compound, space group, system, theory, remark, result
elementary step B2* → 2 B* on NiAl(110) with mixed Al/Ni termination, -, -, harmonic transition-state theory on RPBE//rev-vdW-DF2, the surface itself rearranges; the saddle has no imaginary mode on a rigid slab, "200 °C forward rate constant, log10(k/s⁻¹) 3.2; 300 °C forward rate constant, log10(k/s⁻¹) 4.9; 400 °C forward rate constant, log10(k/s⁻¹) 6.1"
gas-phase reaction e + Ni(C₂H₄) → Ni⁺ + C₂H₄ + 2e, -, -, ωB97M-V//ωB97X-D3(BJ), "not checked against measurements; unsure, as CCSD(T) disagrees", thermodynamic threshold (T = 0 K) 8.56 eV
reaction Co(SiCl₃)(CO)₄(g) + e⁻ → Co(SiCl₃)(CO)₃(g) + CO⁺(g) + 2e⁻, -, -, ωB97M-V//ωB97X-D3(BJ), not checked against measurements; the double hybrid and the other functionals disagree, thermodynamic threshold (T = 0 K) 15.62 eV
nitrogen incorporated in place of oxygen in the amorphous InGaZnO₄ network, -, "at an O site originally bonded to Ga at 1.92 Å, Zn at 2.00 Å, Ga at 2.11 Å, In at 2.25 Å", DFT (r2SCAN), "a learned potential made the glass; not checked against measurements, and a related check on crystals missed; the RPA puts such levels lower in energy; one site in one model", transition level ε(-1/+1) measured down from the CBM 0.82 eV
reaction Ru(dmbd)(CO)2* → Ru(dmbd)(CO)* + CO* on Ru(10-15), -, "dmbd: 2,3-dimethylbutadiene", harmonic transition-state theory on RPBE//rev-vdW-DF2, "a bond is so stretched that an adsorbate may be little more than its pieces; the barrier may be far too high, as the path may not begin at the reactant's lowest pose; the path may not begin at the reactant's pose", "200 °C forward rate constant, log10(k/s⁻¹) 7.4; 300 °C forward rate constant, log10(k/s⁻¹) 8.3; 400 °C forward rate constant, log10(k/s⁻¹) 8.9"
atomic I adlayer on Si-terminated tetragonal MoSi₂(112), -, lateral cell area: 1.24 nm², rev-vdW-DF2, not checked against measurements; the surface itself rearranges, "average formation energy per adsorbed species at 5.6 per square nanometre, relative to I2 in the gas phase -1.36 eV; average formation energy per adsorbed species at 6.5 per square nanometre, relative to I2 in the gas phase -1.27 eV; average formation energy per adsorbed species at 7.3 per square nanometre, relative to I2 in the gas phase -1.21 eV; average formation energy per adsorbed species at 8.1 per square nanometre, relative to I2 in the gas phase -1.09 eV; average formation energy per adsorbed species at 8.9 per square nanometre, relative to I2 in the gas phase -0.90 eV; average formation energy per adsorbed species at 9.7 per square nanometre, relative to I2 in the gas phase -0.76 eV"
gas-phase negative ion formation via e⁻ + SiHBr₂I → SiHBrI + Br⁻, -, -, CCSD(T)//ωB97X-D3(BJ), not checked against measurements, thermodynamic threshold (T = 0 K) 0.52 eV
decomposition of surface-bound SiHOH to surface-bound OH and SiH on silicon-terminated Mo₅Si₃(110), -, -, rev-vdW-DF2, this method missed its lab check, barrier height from the adsorbed reactant to the transition state 0.84 eV
CH₂C(O)O(ads) → CHC(O)O(ads) + H(ads) on the Rh(211) surface, -, -, r2SCAN+rVV10//rev-vdW-DF2, not checked against measurements; the slab's lower magnetic state isn't used, ΔE_rxn (species adsorbed separately) -0.05 eV
"Si0.5Ge0.5(100)-(2×1), with one H on each dimer atom", -, "O atom (bonded to 2 O) of intact adsorbed O3, coverage 0.82 per nm²", r2SCAN+rVV10, "one random arrangement of the alloy; at best metastable, as a reacted form is lower; a bond of the surface opens", shortest O–O bond length 1.47 Å; largest bond length d(O–O) 1.48 Å; z coordinate relative to the highest non-hydrogen atom of the slab without adsorbate 2.1 Å
Cu at the grain boundary of a Σ3 (110) twist bicrystal of bcc Mo, -, "Mo-site substitution, solute areal density 2.37 nm⁻²", DFT (r2SCAN), -, d_min(Cu-Mo) 2.66 Å; net atomic charge of the Cu solute from Bader analysis -0.43 e; additional expansion perpendicular to the boundary plane vs. the clean boundary -0.06 Å
shorted MIM capacitor with a wurtzite Al₀.₇₅Sc₀.₂₅N(0001) dielectric and Cr(111) electrodes, -, "8 cation layers thick, ordered alloy with zigzag minority-cation chains, bcc Cr strained to match the film, abrupt interfaces, single domain", r2SCAN+rVV10, not checked against measurements, average out-of-plane polar displacement of cations relative to anions in the bulk 0.55 Å
baddeleyite-type hafnia, -, "Sn(Hf) center, q = 0", DFT (r2SCAN), "such values missed their lab check, which had only other elements", "initial-state chemical shift of the hafnium 4f binding energy for one atom 3.3 Å from the centre of the defect, referenced to the perfect lattice -0.04 eV; Hf 4f binding-energy shift from the defect-free crystal in the initial-state approximation (average of 3 atoms 3.4 Å from the defect center) 0.00 eV; Hf 4f binding energy shift from the defect-free crystal in the initial-state approximation, for one atom 3.5 Å from the defect centre (lower value of 2 site types at this distance) -0.09 eV; initial-state Hf 4f core-level shift (CLS, binding-energy scale) from pristine bulk for one atom in the shell 3.5 Å from the defect center, higher in value of the shell's 2 site classes -0.03 eV; initial-state chemical shift of the hafnium 4f binding energy for one atom 3.6 Å from the centre of the defect, referenced to the perfect lattice -0.07 eV"
amorphous SiO₂ surface with an OH density of 4.1 nm⁻², -, "Mo(CO)6 adsorbed on a full inhibitor layer of bis(dimethylamino)dimethylsilane (bound by SiMe2(NMe2)2 + H* → SiC4H12N* + C2H7N; 2.1 per nm²), slab cell with a surface area of 1.45 nm²", transition-state theory on HSE06-D3(BJ)//r2SCAN+rVV10, not checked against measurements; one patch of a glass that a learned potential made; the slab has a lower form; with estimated vibrations, activation energy of non-dissociative desorption at 250 °C (Arrhenius) 0.48 eV; base-10 logarithm of the rate constant for desorption of the intact molecule in s⁻¹ at 150 °C 10.6; base-10 logarithm of the rate constant for desorption of the intact molecule in s⁻¹ at 250 °C 11.8; base-10 logarithm of the rate constant for desorption of the intact molecule in s⁻¹ at 350 °C 12.5
bare TiN(100), -, "O atom (in CHO2; bonded to C, and to Ti of the surface; one of 2 alike) of reacted HCOOH (split into CHO2 (on Ti) and H (on N)), coverage 0.86 per nm²", r2SCAN ΔSCF on r2SCAN+rVV10 geometries, not checked against measurements; other products may be lower, "chemical shift of the oxygen 1s binding energy relative to oxygen bonded to carbon in HCOOH vapour, corrected by adding the work function of the adsorbate-free surface -3.94 eV; ΔBE_initial(O 1s) vs. O bonded to C in HCOOH(g), with Φ of the adsorbate-free surface added -0.43 eV; final-state component ΔE_final of the O 1s shift from O bonded to C in HCOOH gas, after addition of the work function of the surface without adsorbate -3.51 eV"
O at an interstitial site in amorphous Ga-Zn oxide (Ga:Zn = 1:5 at. ratio), -, "where at net charge 0 the defect is a peroxide dumbbell, its two O ends bound to Zn at 1.94/2.00 Å and 1.96/1.97 Å respectively", HISS, "a learned potential made the glass; not checked against measurements, and a related check on crystals missed; a single hole may be bound too weakly; one site in one model", transition level ε(-1/0) measured down from the CBM 1.13 eV; transition level ε(-2/-1) measured down from the CBM 1.97 eV; transition level ε(-1/0) measured from the VBM 2.37 eV; transition level ε(-2/-1) measured from the VBM 1.53 eV
Si(100) (2×1) reconstructed surface with every dimer atom capped by one H, -, "reaction MoOF4 → MoOF4* (in which the surface's Si-H bond parts), 1.18 nm² supercell, gas pressure 10 Pa", transition-state theory on HSE06-D3(BJ)//r2SCAN+rVV10, r2SCAN+rVV10 missed its lab check on sticking probabilities; a higher saddle may lie on the way; a spin crossing wasn't calculated; an electron probably moves on adsorption; its electronic state is in doubt; the path was followed in a higher electronic state; with estimated vibrations, log10(k/s⁻¹) from the adsorbed state at 250 °C 0.8
phosphosilicate glass with one P to eight Si (modelled as Si32P4O74), -, "reaction P-O + HCl → P-Cl + H-O of one molecule with one P-O bond, at one 1.58 Å bond picked for a low product, with the attacked P bonded to 4 O, and the leaving O to 1 P and 1 Si at an angle of 143° to the bond, with the molecule beside it, before it reacts", r2SCAN+rVV10, the glass is a bond-switching model, Bader charge on the attacked P atom 3.79 e; Bader effective charge of the departing O atom -1.60 e; q_Bader(Cl of the molecule) -0.53 e; net Bader charge on the transferring H 0.48 e
Pt2CdZn, P4/mmm, -, RPBE, not checked against measurements, "SF, summed over both spins 25.3 Å⁻²; Fermi velocity averaged over the Fermi surface 11.3 ×10⁵ m/s; Fermi-level DOS per atom 0.255 states/(eV atom)"
amorphous InGaZnO_x (In/Ga/Zn molar ratio 4/1/1), -, "O atom (bonded to 3 In and 1 Zn; 2.86 Å from the defect) at an O vacancy holding one H (charge -1; as H on metal; the missing O was bonded to 2 In and 1 Ga; nearest metals In at 1.7 Å, In at 1.8 Å, In at 2.1 Å, In at 3.0 Å and In at 3.6 Å)", DFT (r2SCAN), "not checked against measurements; a learned potential made the glass; it may ionize in a larger cell; metals trap two of the electrons, and in HSE06 such forms are almost never as stable as charge +1; without the cell's charged background, about 0.2 eV higher per unit of positive charge; with the core hole its sign may differ", initial-state O 1s core-level shift (CLS) from the mean O binding energy in the defect-free film 0.01 eV; change in the atom's initial-state O 1s binding energy on introducing the defect -0.10 eV
(325̄4) twin in MoP (WC prototype), -, -, DFT (r2SCAN), -, distance from the center of the largest interstitial hole to the nearest nucleus 2.30 Å
ZrO₂ in the antipolar Pbca structure with a cation-site Ti doping level of 37.5%, -, "zero external stress, random alloy modelled by one Zr₂₀Ti₁₂O₆₄ SQS", r2SCAN+rVV10, not checked against measurements, calculated Eg (counting any defect levels) 2.89 eV
transition state 3 in the aqueous-phase Si–O scission of the SiO₂ model cluster Si(OH)₃-OSiH₃ by HF, -, "1 further explicit water, etchant at 1 mol/L, associative path; at this point: Si-O breaks", ωB97M-V/SMD//B3LYP-D4, -, Wiberg bond index (WBI) for the Si-O bond to the departing group 0.25; central Si atomic charge (IAO) 1.95 e; partial charge on the leaving oxygen from intrinsic atomic orbital analysis -0.86 e
the first transition state in the aqueous oxidation of the Si-Ge bond of Si(GeH3)(OH)2-GeH3 (a cluster model of SiGe) by H2O2 with NH3, -, "3 further explicit waters, etchant at 1 mol/L, its parts already together, multistep oxidation; at this point: Si-O forms and H transfer", ωB97M-V/SMD//B3LYP-D4, -, Wiberg bond index (WBI) for the Si-Ge bond to the departing group 0.92; central Si atomic charge (IAO) 1.13 e; partial charge on the leaving germanium from intrinsic atomic orbital analysis 0.16 e; Wiberg bond order of the Si–O bond being formed 0.07